Simulation summary

LDA predicts that Sb$_{3}$Se$_{2}$ (space group R$\bar{3}$m, rhombohedral) (biaxial ε$_{∥}$ = -1.2%, (0001) plane) has a V/N of 26.4 Å3/atom.
HSE06 gives Co$_{2}$Pt$_{8}$ZnCd (space group I4/mmm, tetragonal) (at 10 gigapascals) a net spin moment of 0.46 Bohr magnetons per atom.